Formula; Symmetry; Method; Result
Ta₈Nb₂Al; P-1; r²SCAN; "main component Vzz of the EFG tensor at Nb -1.43 ×10²¹ V/m²; η of the EFG at Nb 0.28; unsigned quadrupole coupling constant (QCC) of Nb 11.1 MHz; highest-frequency Nb NQR line 1.84 MHz; main component Vzz of the EFG tensor at Al 2.05 ×10²¹ V/m²; η of the EFG at Al 0.08"
SrY₄Se₅; C2/m; r²SCAN+rVV10; "main component Vzz of the EFG tensor at Sr 0.83 ×10²¹ V/m²; η of the EFG at Sr 0.20; unsigned quadrupole coupling constant (QCC) of Sr 6.10 MHz; highest-frequency Sr NQR line 1.01 MHz"